Calculated properties

DFT (r2SCAN) predicts that Au5Pd4 (No. 12) has a density of states within about 0.2 eV of the Fermi level of 0.432 states/eV per atom.
DFT (LDA) predicts that γ′-Ni3Ti (remark: doubtful: the average over energy may be far from the value at the Fermi level itself, and can even change the other way) has a density of states within about 0.2 eV of the Fermi level of 0.511 states/eV per atom.
optB86b-vdW predicts that Al5Cu3 (No. 12) (P = 4 GPa) has a density of states within about 0.2 eV of the Fermi level of 0.319 states/eV per atom.
vdW-DF-C09 gives IrV5 (No. 65) (P = 2 GPa) a density of states within about 0.2 eV of the Fermi level of 0.777 states/eV per atom.
DFT (LDA) gives ScPdCu3Ni (R3m) (+0.5% biaxial strain in the (0001) plane) a density of states within about 0.2 eV of the Fermi level of 0.426 states/eV per atom.
hybrid DFT (HSE06) predicts that Ag2Cd2GaIn (No. 6) (remark: doubtful: it relaxed to a cell whose proportions differ from the given one's by over 8%) has a density of states within about 0.2 eV of the Fermi level of 0.286 states/eV per atom.
DFT (r2SCAN) gives LuP2Sc (No. 166) a density of states within about 0.2 eV of the Fermi level of 0.098 states/eV per atom.
DFT-PBEsol predicts that Cu4MoNi3 (No. 115) (using the CoNi3Cu4 cell parameters) has a density of states within about 0.2 eV of the Fermi level of 1.119 states/eV per atom.
DFT (r2SCAN) predicts that Co2MgZr (No. 225) ((110) biaxial strain, ε = +3%) has a density of states within about 0.2 eV of the Fermi level of 0.334 states/eV per atom, a mean Fermi velocity of 3.157 10⁵ m/s and a mean in-plane stress, positive in tension of 7.191 GPa.
DFT-PBEsol gives Ir6TaW (No. 187) ((0001) biaxial strain, ε = +1%) a density of states within about 0.2 eV of the Fermi level of 0.455 states/eV per atom, an energy relative to the unstrained cell of 6.270 meV/atom and a mean in-plane stress, positive in tension of 7.138 GPa.
LDA (VWN)+SOC predicts that Hf2Mo3Nb (No. 166) has a density of states within about 0.2 eV of the Fermi level of 0.622 states/eV per atom.
MS1 predicts that AuCuPtSc (No. 47) ((001) biaxial strain, ε = +2.25%) has a density of states within about 0.2 eV of the Fermi level of 0.440 states/eV per atom, a mean Fermi velocity of 5.446 10⁵ m/s, an energy relative to the unstrained cell of 7.888 meV/atom and a mean in-plane stress, positive in tension of 4.283 GPa.
DFT (r2SCAN) gives AlHfS2 (No. 166) a density of states within about 0.2 eV of the Fermi level of 0.395 states/eV per atom, a shear modulus (Hill average) of 36.44 GPa, a Young's modulus (Hill average) of 82.06 GPa, an elastic constant C11 of 104.2 GPa, an elastic constant C12 of 22.37 GPa and an elastic constant C13 of -10.59 GPa.
DFT-PBEsol gives FePt2Zn (No. 123) ((001) biaxial strain, ε = +1.2%) a density of states within about 0.2 eV of the Fermi level of 0.465 states/eV per atom, a mean Fermi velocity of 5.510 10⁵ m/s, a spin polarisation near the Fermi level of -40.84 %, a largest spin moment on one atom of 2.983 μB, an orbital moment of the most magnetic element of 0.063 μB and an energy relative to the unstrained cell of 3.190 meV/atom.
DFT-PBEsol gives AgAl4Co3 (No. 123) (P = 3 GPa) a density of states within about 0.2 eV of the Fermi level of 0.483 states/eV per atom.
DFT (r2SCAN) gives AuRuTi4 (No. 123) (using the Zr4RuAu cell parameters) a density of states within about 0.2 eV of the Fermi level of 0.716 states/eV per atom.